formula; space group; case; method; remark; result
amorphous InGaZnO4; -; "O atom (bonded to 2 In and 1 Ga; 3.94 Å from the defect) at interstitial H (charge +1; as a hydroxyl; nearest metals Ga at 2.3 Å, In at 2.5 Å, Zn at 2.5 Å, In at 2.8 Å and In at 3.4 Å)"; DFT (r2SCAN); "such values missed their lab check; a learned potential made the glass; includes a lasting rearrangement of the glass"; "¹⁷O C_Q 3.93 MHz; quadrupolar asymmetry 0.88"
silicon-rich amorphous SiN:H network in which H makes up 13% of the atoms (Si52N56H16 cell); -; reaction Si-N + HCl → Si-Cl + H-N of one molecule with one Si-N bond, for one typical Si–N bond of length 1.75 Å, Si bound to 1 H and 3 N, departing N bound to 3 Si, Si–N–Si angles of 108° and 133° to this bond; PBE0-D3(BJ) on r2SCAN+rVV10 geometries; the glass is a bond-switching model; "theoretical E_g(Γ) before the molecule arrives 4.08 eV; theoretical supercell band gap at Γ with the unreacted molecule nearby 4.05 eV; theoretical zone-centre energy gap of the cell at the product geometry 4.06 eV"
w-aluminum nitride; -; nearest-neighbor Ge_Al–Ca_Al pair, lowest-energy configuration for each charge state; DD-r2SCAN; "the pair may not be bound; not checked against measurements"; "trace of the relaxation volume tensor for q = -2, E_F at the VBM 21.8 Å³; relaxation volume in charge state -2 with the Fermi level at the conduction band minimum 7.8 Å³; change in formation energy per unit tensile biaxial strain in the (001) plane for charge state -2 with the Fermi level at the valence band maximum -558 meV/%; rate of change of the formation energy with uniaxial-stress tensile strain along [100], q = -2, Fermi energy at the valence band edge, lowest value over orientations -208 meV/%; upper limit over orientations of the formation energy vs. tensile strain slope, uniaxial stress along [100], charge -2, Fermi energy at the valence band edge -193 meV/%"
bixbyite indium(III) oxide; -; nearest-neighbor Zn_In–N_O pair, charge +3, C1 symmetry, local vibrational mode: the 2nd highest of 3, an asymmetric O-N-O stretch; PBEsol at r2SCAN's lattice; its lab check passed, but had no case like this; harmonic vibrational wavenumber 971 cm-1
bare GaSb(110); -; "etch step *Ga + *SbH2 + HBr(g) → *Ga-Br + SbH3(g) (HBr turning SbH2 into SbH3; once the site has reacted with 2 HBr), 1.58 nm² cell"; HSE06-D3(BJ)//r2SCAN+rVV10; "not checked against measurements; a better way to the gas may need less; a higher saddle may lie on the way; the barrier may be largely the molecule's release from another site; the saddle covers only a later part of the step"; overall E_a (max. rise from any state to a later one, incl. desorption) 1.50 eV
(0001) surface of β-Si3N4 with OH and NH coverages of 6.0 and 6.0 nm⁻²; -; "F atom (bonded to W; accepting 2 H bonds from O) of intact adsorbed WF6, coverage = 0.67/nm2"; HSE06 ΔSCF on r2SCAN+rVV10 geometries; "its lab check passed, but had no case like this; the surface is metastable, as it has a lower form; a bond of the surface opens"; E_B(F 1s) (adsorbate-free surface E_vac = 0, calibrated to one experimental line) 690.28 eV
gaseous Nb(GeH2F)F4; -; -; ωB97X-D3(BJ); -; total dipole moment 2.91 D
quartz (silica); P3_221, No. 154; nearest-neighbor H_i–Hf_Si pair, lowest-energy configuration for each charge state; DD-r2SCAN; not checked against measurements; "lowest of the three principal elastic dipole components, charge +1, Fermi level pinned to the VBM (positive = lattice dilation) -1.5 eV; intermediate principal component of the defect elastic dipole in charge state +1, Fermi energy at the valence-band maximum, positive for a defect that expands the host 4.7 eV; largest principal elastic dipole component, q = +1, Fermi level referenced to and set at the VBM (positive sign for lattice dilation) 9.2 eV"
HfO2; Pca21; N on O's site next to Ti on Hf's site, charge 0, spin 1/2, on the O site with 3 Hf at a mean 2.10 Å, about C1 symmetry; r2SCAN on HSE06 geometries; "this charge is never the stable one; the electron may be partly the host's own"; "spin population summed over all Hf atoms -0.01 electrons; spin population summed over all N atoms 0.82 electrons; spin population summed over all O atoms 0.21 electrons; spin population summed over all Ti atoms -0.02 electrons"
Hf(MeCp)2Me(OMe) adsorbed on bare β-Mo2N(001); -; molecular adsorption, coverage 0.69 nm⁻²; r2SCAN+rVV10; "partly dissociated, with a bond stretched by over 18%; the surface is metastable, as it has a lower form"; "total Bader charge summed over the adsorbate atoms, net of nuclear charge -1.17 e; ΔWF on adsorption -0.57 eV"
substitutional P at a site 0.3 Å below the Ru(10-11) surface; -; -; rev-vdW-DF2; -; "height h of P above the top atoms of the bare surface -0.41 Å; displacement Δr of P from its nominal lattice site 0.14 Å; nearest P–Ru separation 2.55 Å; AIM atomic charge q_P -0.31 e; maximum host-atom displacement 0.05 Å"
InGaZnO4 (R3m) with Mn on 11.1% of the Zn sites (1.4×10²¹ cm⁻³); -; crystal with Ga and Zn in separate layers, periodic array of neutral dopants, at the undoped r2SCAN lattice, no spin-orbit coupling; HSE06 on r2SCAN geometries; not checked against measurements; "conduction band velocity normalized to the undoped band's at the level one electron per dopant would reach (corrected for the dopant array's band folding) 1; spectral weight retained by the unfolded CB at the energy that one electron per dopant would fill it to 99 %; Mn character of the CB (at E_F for 1 e⁻ per dopant) 0.6 %; host CB weight on the substitution site before doping (at E_F for one electron per dopant) 0.9 %"
amorphous In-Ga-Zn oxide (In:Ga:Zn = 2:3:1); -; "O atom (neighbours Ga at 1.84 Å (which has 4 O), Ga at 1.85 Å (4 O), In at 2.25 Å (6 O); 2.57 Å from the defect) at interstitial H (charge -1; as H on metal; nearest metals Ga at 1.5 Å, Ga at 2.4 Å, Ga at 2.8 Å, Ga at 3.1 Å and Ga at 3.3 Å)"; DFT (r2SCAN); "such values missed their lab check; a learned potential made the glass; usually not the lowest form at this charge; includes a lasting rearrangement of the glass"; "¹⁷O C_Q 4.60 MHz; quadrupolar asymmetry 0.56"
gas-phase reaction Cu(nacnac)(PF3) → Cu(nacnac) + PF3; -; nacnac: N,N'-dimethyl-2,4-pentanediiminato; a collision-limit estimate on CCSD(T)//PBE0-D3(BJ); not checked against measurements; log10 of an upper bound on the high-pressure rate constant in s⁻¹ at 300 °C 7.9
amorphous indium-zinc oxide (5:1 In:Zn); -; O atom (neighbours Zn at 1.92 Å (which has 4 O), In at 2.12 Å (5 O), In at 2.20 Å (6 O)), pristine structure from quench run 3, 1 eV line broadening, absolute energy scale set by the measured peak of ZnO; LAK with a full core hole on r2SCAN geometries; "such values missed their lab check; a learned potential made the glass"; "O K-edge absorption onset at a cross section of 0.25 Mb 530.82 eV; O K-edge XAS intensity-weighted average energy (IWAE, 528–548 eV) 538.47 eV; O K-edge NEXAFS peak position (1st of 2) 532.6 eV; O K-edge photoabsorption peak location (no. 2 of 2) 535.9 eV"
wurtzite ZnO; P63mc; N on O's site next to S on O's site, charge +2, spin 1/2, about C1 symmetry, nucleus: Zn with 3 O at 1.95 to 1.97 Å and 1 N at 2.05 Å, 2.05 Å from the atom with the most spin; DD-PBE0 on HSE06 geometries; -; "zinc-67 nuclear quadrupole coupling constant (NQCC) 15.0 MHz; spin-up minus spin-down electron count in the atom's Voronoi cell 0.005 electrons"